Calculated properties

Compound  System  Functional  Remark  Activation energy of the reaction from the adsorbed state, from the local Arrhenius slope at 250 °C [eV]  log k (base 10, k in s⁻¹) for the surface reaction from the adsorbed state at 250 °C  log10(k_−1/s⁻¹) for the reverse step at 250 °C  log10 of the reaction probability per impingement at T = 250 °C
clean W(110)  reaction HCOOH → CHO2* + H* (by C-H scission), lateral cell area 1.13 nm², under 10 Pa of gas  transition-state theory on optB88-vdW//r2SCAN+rVV10  r2SCAN+rVV10 missed its lab check on sticking probabilities  0.49  9.1  4.4  0.0